Computed values

When C8H2O3Br2 (P-1) is calculated with r²SCAN+rVV10 shifted to the HSE06 gap, the static refractive index n(0) is 1.90, the ε∞ is 3.62, the optical constant n at 589 nm is 1.99, the long-wavelength Δn is 0.560, the refractive-index anisotropy at 589 nm is 0.665 and the Abbe number is 13.